H_i point defect near the interface of a-ZrO2 on a-Al2O3, 0.6 Å deep in the amorphous Al2O3 measured from interface #1, number of bonds: 1 to O for charge +1 e, 1 to Al and 1 to Zr for charge -1 e by HSE06 (remark: one site in one model; the H stays a proton, with its electrons on the stack's own atoms; this method missed its lab check) -> Fermi contact coupling of 91Zr at the atom carrying the most spin, charge state 0 62.1 MHz
an O vacancy with added F near the interface of orthorhombic Hf0.5Zr0.5O2(100) on amorphous SiO2, 0.3 Å into the orthorhombic Hf0.5Zr0.5O2 from interface 1 by HSE06 (remark: one site in one model; this method missed its lab check) -> Fermi contact coupling of 91Zr at the atom carrying the most spin, charge state 0 130.5 MHz